Simulation summary

## layer of lonsdaleite-structure carbon of thickness 20 µm containing 4×10¹⁵ dopant atoms per cm³
Quantum ESPRESSO (PBE) results
remark: an upper limit
log10 of the tunnelling current at breakdown: -20 A/cm²